DFT results

1. CdSn5S6 (space group No. 6), biaxial ε_∥ = -1.5%, (010) plane: HSEsol computed smallest direct gap 1.174 eV
2. Sn3S5Se, atomically thin sheet: optB86b-vdW computed smallest direct gap 1.117 eV
3. SnC (space group No. 156), at 4.5 GPa: PBE0@PBE computed smallest direct gap 2.207 eV
4. HfZrTi2O8 (space group No. 82): GW (G₀W₀@PBEsol) computed smallest direct gap 5.131 eV
5. Mg3GeO4 (space group No. 8): HSE06@PBE computed smallest direct gap 3.725 eV
6. Sr2ZrTiO6 (space group No. 123): GGA-PBEsol computed smallest direct gap 2.444 eV
7. InGaAl2O6 (space group R3), -2.4% biaxial strain in the (0001) plane: PBE+D3(BJ) computed smallest direct gap 3.129 eV
8. InGa3TeSe3 (space group No. 156), biaxial ε_∥ = -0.8%, (0001) plane: PBE0@PBE computed smallest direct gap 1.840 eV
9. LiAg3O2 (space group R-3m), at 7.5 GPa: HSE06 hybrid DFT computed smallest direct gap 2.473 eV
10. CdHgZnS3 (space group No. 156), under +6.75% shear between [1-100] and [11-20]: HSE06@PBE computed smallest direct gap 1.385 eV
11. GeSc4Te7 (space group No. 164): rev-vdW-DF2 computed smallest direct gap 1.023 eV
12. Cd5SSe2Te2 (space group No. 160), ε_[0001] = +1%, uniaxial: PBE+D3 (remark: doubtful: the gap is so narrow that the bands may be crossed or inverted) computed smallest direct gap 0.080 eV
13. W4SSe7 (space group P3m1), +1.2% uniaxial strain along [1-100]: PBE+D3(BJ) computed smallest direct gap 1.049 eV
14. In2GaPSb2 (space group No. 119), ε_[001] = -1%, uniaxial: PBE0 computed smallest direct gap 1.041 eV
15. rutile (TiO2), biaxial ε_∥ = +2.25%, (001) plane: GW (G₀W₀@PBE) computed smallest direct gap 3.099 eV [expt.: unstrained TiO2 (rutile, P42/mnm): smallest direct gap 3.2 eV]
16. ordered Sc0.5Al0.5N (space group No. 156): B3LYP computed smallest direct gap 4.809 eV